First-principles data

ωB97M-V//r2SCAN+rVV10 run on 5-coordinate surface site on α-AlF₃(011̄2), reaction Al(OiPr)2* + F* → Al vacancy + AlF(OiPr)2(g) at a top Al atom (originally bonded to 5 F), 1.92 nm² slab cell (remark: not checked against measurements; a state may be metastable) finished: desorption energy of the etch product = 5.62 eV